Simulation summary

Co(tmeda)Cl$_{2}$* + AlI$_{2}$* → Co(tmeda)Cl* + AlClI$_{2}$* on the Al/Co-terminated CoAl(110) surface, tmeda: tetramethylethylenediamine / rev-vdW-DF2 (remark: the barrier may be far too high, as the path may not begin at the reactant's lowest pose; further bonds break past the saddle) / breaking Co-Cl bond distance at the TS 2.25 Å / r(Cl···Al) of the newly forming bond in the transition structure 2.49 Å / imaginary frequency of the transition state (magnitude, rigid slab) 66 cm^-1 / Q$_{ads}$^TS (Bader, net) 0.14 e / E$_{ZPE}$(TS) − E$_{ZPE}$(IS) 0.03 eV